When Ga on Hf's site next to N on O's site in HfZrO4 (Pc) (polar orthorhombic phase, Hf and Zr in alternate (001) planes, charge +2, on the O site with 2 Hf at 2.12 to 2.24 Å and 2 Zr at 2.15 to 2.26 Å, atom: N with 2 O at 1.44 to 1.47 Å, 1 Ga at 1.96 Å and 2 Zr at 2.44 to 2.84 Å, part of the defect) is calculated with DFT (r2SCAN), the QTAIM atomic charge of N in the ground state is -0.22 e.

We ran r2SCAN on r2SCAN+rVV10 geometries on an N atom (bonded to 2 C and Hf, and to Al of the surface; one of 2 alike) of intact adsorbed Hf(NEtMe)4 on pristine Al(111) (coverage = 0.69/nm2) and found that its Q_Bader of N (ground state) is -1.46 e, its N Bader charge (core-hole state, incl. hole charge) is -1.30 e and its number of electrons gained by the adsorbate on core-hole formation from Bader analysis, which overestimates the charge transfer is 0.48.

When the N_B–H_i complex in h-BN (defect charge +1, lattice constants taken from experiment) is calculated with DFT (r2SCAN), the Bader effective charge of an individual N atom at a distance of 0.5 Å from the defect center is -0.18 e, the ⟨q_Bader⟩ over 3 N atoms at 1.7 Å from the defect centre is -1.38 e, the Bader effective charge of an individual N atom at a distance of 2.4 Å from the defect center is -2.20 e, the ⟨q_Bader⟩ over 6 B atoms at 2.7 Å from the defect centre is 2.22 e, the Bader effective charge of an individual B atom at a distance of 2.8 Å from the defect center is 2.21 e and the ⟨q_Bader⟩ over 2 B atoms at 2.9 Å from the defect centre is 2.21 e.

When a surface N atom (bonded to 3 Al, and to W of the adsorbate; 0.1 Å above the adsorbate-free surface's top heavy atom; one of 2 alike) beside reacted W(NtBu)2(NMe2)2 (split into C10H24N3W (on Al and N) and C2H6N (on Al)) on AlN(10-10) (clean surface) (coverage = 0.59/nm2) is calculated with r2SCAN on r2SCAN+rVV10 geometries (remark: other products may be lower), the Q_Bader of N (ground state) is -2.12 e, the N Bader charge (core-hole state, incl. hole charge) is -1.64 e and the initial-state ΔBE(N 1s) range across like atoms (max − min) is 0.07 eV.

We ran r2SCAN on r2SCAN+rVV10 geometries on an N atom (bonded to 2 H and C, and to In of the surface; donating an H bond to O) of intact adsorbed aniline on clean In2O3(111) (bixbyite, space group Ia-3) (coverage = 0.56/nm2) and found that its Q_Bader of N (ground state) is -1.32 e, its N Bader charge (core-hole state, incl. hole charge) is -1.30 e and its number of electrons gained by the adsorbate on core-hole formation from Bader analysis, which overestimates the charge transfer is 0.21.

When cleavage along a (100) plane decorated with N interstitials in Mo (Im-3m, No. 229) (2.52 N atoms/nm² (1 per 4 primitive surface cells), charge-neutral supercell, cleaved between atomic layers 1.58 Å apart, N on the relaxed cleavage surface) is calculated with DFT (r2SCAN) (remark: r2SCAN probably overstates the clean faces' magnetism), the net Bader charge of nitrogen is -1.43 e, the d_min(N-Mo) is 2.115 angstrom and the height h_N above the highest host surface atom is 0.53 angstrom.

When an N atom (in C2H7Cl2HfN2; bonded to N, 2 C and Hf) of the adsorbed product of the step O-HfCl3* + Me2NNH2 → O-HfCl2(NHNMe2)* + HCl (earlier: HfCl4 binds at O-H and loses Cl as HCl) on SiO2(101) (α-cristobalite, single SiOH: 4.9 nm⁻²) (coverage = 0.61/nm2) is calculated with r2SCAN on r2SCAN+rVV10 geometries (remark: the product may have lower forms), the Q_Bader of N (ground state) is -0.81 e, the N Bader charge (core-hole state, incl. hole charge) is -0.90 e and the number of electrons gained by the adsorbate on core-hole formation from Bader analysis, which overestimates the charge transfer is 0.11.

When an N atom (bonded to 3 Si of the surface) of reacted NF3 (split into N (on Si) and 3 × F (on Si)) on silicon (100) surface (2×1) whose dimers each carry one hydrogen atom and one NH2 group, with all the groups on the same side of the row (coverage = 0.85/nm2) is calculated with r2SCAN on r2SCAN+rVV10 geometries (remark: other products may be lower), the Q_Bader of N (ground state) is -2.28 e, the N Bader charge (core-hole state, incl. hole charge) is -1.74 e and the number of electrons gained by the adsorbate on core-hole formation from Bader analysis, which overestimates the charge transfer is 0.44.